Simulation summary

| Formula | Space group | System | Functional | Remark | Result |
|---|---|---|---|---|---|
| fcc Cu | - | (111) slab | RPBE | relaxed again to a volume 9% larger than its try's | DFT (RPBE) adsorption energy for N* 1.63 eV |
| Ba3Fe2O6 | I4/mmm | - | HSE06 | - | calculated lowest direct bandgap 3.17 eV |
| ordered Mg₀.₂₅Zn₀.₇₅Se | P4̄3m | - | r2SCAN, averaged at 300 K, over all directions | - | average hole effective mass 0.80 m_0 |
| Cd₁₂Zn₃SnSe₁₆ (cadmium zinc tin selenide) | I4̄3m | - | r2SCAN+rVV10 | - | density 5.50 g/cm^3; ΔE vs. competing phases 37 meV per atom; energy of cohesion 2.81 eV/atom |